Computed values

compound & case & functional & remark & Arrhenius activation energy for reaction from the adsorbed state (250 °C) [eV] & log10 of the forward prefactor in s⁻¹ at 250 °C, with the adsorbed state as the initial state & base-10 logarithm of the unimolecular rate constant from the adsorbed state in s⁻¹ at 250 °C & log10 of the rate constant of the reverse reaction in s⁻¹ at 250 °C & log10 γ (γ = reaction probability per collision) at 250 °C \\
\hline
a-SiO$_{2}$ slab with 4.1 surface OH per nm² & reaction O-H* + HfCl4 → O-HfCl3* + HCl at a full inhibitor layer of CF3COOH (bound by CF3COOH + OH* → C2O2F3* + H2O; 3.4 per nm²), less one molecule per cell,, supercell area 1.45 nm², p$_{gas}$ = 10 Pa & transition-state theory on r2SCAN+rVV10 & not checked against measurements; one patch of a glass that a learned potential made; the slab has a lower form; with estimated vibrations & 0.59 & 13.1 & 7.5 & 12.1 & -1.1 \\